Calculated properties

Compound, Symmetry, Case, Method, Computed band gap E_g [eV]
Cu2PBr, R3m, -, MS2, 0.00
Li4SiGeO6, Cm, +1.2% uniaxial strain along [001], PBEsol, 4.14
Co2PtNiSi4, Pm, +1% biaxial strain in the (010) plane, PBE, 0.00
NbMoSe2Te2, P-6m2, "ε_biax = +2% in the (0001) plane, all other strains zero", rev-vdW-DF2, 0.00
In2GaP3, Imm2, -, GW (G₀W₀@PBE), 1.54
barium monosilicide, Cmcm, "ε_biax = +3% in the (001) plane, all other strains zero", PBEsol, 0.00
InAl3O6, R3, under biaxial strain of +2% in the (0001) plane, HSE06@PBE, 5.09
orthorhombic CsPbBr3, Pnma, -, WC, 2.75